Simulation summary

When carbon replacing boron complexed with silicon replacing boron in c-boron nitride (charge +1, spin 1/2, about Cs symmetry, nucleus: B with 4 N at 1.54 to 1.57 Å, 2.32 Å from the atom with the most spin, mean of 2 alike) is calculated with r2SCAN on HSE06 geometries (remark: this charge is never the stable one; in a test radical the isotropic part was over 25% off the all-electron value), the isotropic hyperfine parameter a for ¹¹B is 21.6 MHz and the b(¹¹B) (A∥ = a + 2b) is 1.53 MHz.